{"formula": "monoclinic LuHfNbO6", "sg": "Cc, no. 9", "xc": "HSE06", "calculated direct gap Eg^dir [eV]": 5.20, "crystal density [g/cm^3]": 8.26, "energy relative to competing phases [meV per atom]": 52}
{"formula": "tetragonal SmPd6In", "sg": "I4/mmm, no. 139", "xc": "r²SCAN", "crystal density [g/cm^3]": 11.12, "energy relative to competing phases [meV per atom]": 5, "total density of states (TDOS) at EF [per eV per atom]": 0.25}